HSE predicts that C4Nb3ScY (Cm) (under biaxial strain of +2.4% in the (001) plane, other dimensions fixed) has a density of states within about 0.2 eV of the Fermi level of 0.272 states/eV per atom, an energy relative to the unstrained cell of 23.33 meV/atom and a mean in-plane stress, positive in tension of 10.98 GPa.
r²SCAN predicts that Al8Pd (I4/mmm) (remark: doubtful) has a density of states within about 0.2 eV of the Fermi level of 0.391 states/eV per atom.
GGA-PBEsol predicts that Pd2Ti (I4/mmm) (uniaxial strain ∥ [100]: +3%) has a density of states within about 0.2 eV of the Fermi level of 0.582 states/eV per atom, a mean Fermi velocity of 3.654 10⁵ m/s, an energy relative to the unstrained cell of -5.575 meV/atom and a uniaxial stress, positive in tension of -2.134 GPa.
HSE gives Mg2ZrNi4Ge (P4/mmm) a density of states within about 0.2 eV of the Fermi level of 0.335 states/eV per atom.
GGA-PBEsol gives BiLi3S4 (I4/mmm) a density of states within about 0.2 eV of the Fermi level of 0.738 states/eV per atom.
GGA-PBEsol predicts that Ge5SiV2W (P1) (under uniaxial strain of -3.6% in the [010] direction, other dimensions fixed) has a density of states within about 0.2 eV of the Fermi level of 0.506 states/eV per atom, an energy relative to the unstrained cell of 20.07 meV/atom and a uniaxial stress, positive in tension of -13.20 GPa.
MS2 predicts that CoNi2PtSi4 (Pm) (uniaxial strain ∥ [100]: +2%) has a density of states within about 0.2 eV of the Fermi level of 0.253 states/eV per atom.
r²SCAN predicts that Cu5Mo (P-62m) (in the MoPd5 lattice) has a density of states within about 0.2 eV of the Fermi level of 0.644 states/eV per atom, a shear modulus (Hill average) of 29.02 GPa, a Young's modulus (Hill average) of 73.34 GPa, an elastic constant C11 of 84.42 GPa, an elastic constant C12 of 37.44 GPa and an elastic constant C13 of 24.50 GPa.
OFR2 predicts that Al4Co3Cu (P4/mmm) (under uniaxial strain of +2.4% in the [100] direction, other dimensions fixed) has a density of states within about 0.2 eV of the Fermi level of 0.433 states/eV per atom.
GGA-PBEsol gives NiRh4Ti3 (P4/mmm) (remark: doubtful: the average over energy may be far from the value at the Fermi level itself, and can even change the other way) a density of states within about 0.2 eV of the Fermi level of 0.590 states/eV per atom.
GGA-PBEsol gives AuIrZr2 (Pmc21) (in the Zr2NiAu lattice) a density of states within about 0.2 eV of the Fermi level of 0.610 states/eV per atom.
LDA gives CoNiPtRu3 (P4mm) (in the Fe3CoPtNi lattice) a density of states within about 0.2 eV of the Fermi level of 1.266 states/eV per atom, a spin polarisation near the Fermi level of -6.66 % and a largest spin moment on one atom of 0.836 μB.
r2SCAN+SOC predicts that PbTh (I41/amd) has a density of states within about 0.2 eV of the Fermi level of 0.886 states/eV per atom, a mean Fermi velocity of 3.614 10⁵ m/s and an energy relative to the P4/mmm structure of 49.46 meV/atom.
r²SCAN predicts that Cd4Y (P21/m) (in the YGa4 lattice) (remark: doubtful: a control may not isolate what it is meant to, or may not be quite as described) has a density of states within about 0.2 eV of the Fermi level of 0.570 states/eV per atom.
GGA-PBEsol predicts that InMn3Pt4 (I4/mmm) (remark: not the ground state) has a density of states within about 0.2 eV of the Fermi level of 0.331 states/eV per atom, a spin polarisation near the Fermi level of -2.17 % and a largest spin moment on one atom of 3.802 μB.
r²SCAN gives Co2NiRhW2 (C2) ((001) in-plane biaxial strain of +0.8%) a density of states within about 0.2 eV of the Fermi level of 0.955 states/eV per atom, an energy relative to the unstrained cell of 2.773 meV/atom and a mean in-plane stress, positive in tension of 4.268 GPa.